DFT results

Calculations on NdNbO4 in C2/c (temperature: 300, grain: 20) with Boltzmann equation in PET-OMat, on a structure that the potential relaxed and DFT didn't yield an average lattice thermal conductivity at room temperature for a grain size of 20 nm (BTE, machine-learning potential) of 2.33 W/mK. Calculations on Al2Ge4O10(O2) in P-1 (temperature: 300, grain: 20) with Boltzmann equation in PET-OMAD, on a structure that the potential relaxed and DFT didn't yield an average lattice thermal conductivity at room temperature for a grain size of 20 nm (BTE, machine-learning potential) of 4.03 W/mK.